ωB97M-V//ωB97X-D3(BJ) run on gas-phase dissociative electron attachment e⁻ + SnMe2(NMe2) → SnMe(NMe2)⁻ + CH3 (remark: not checked against measurements) finished: thermochemical threshold energy at 0 K = 0.80 eV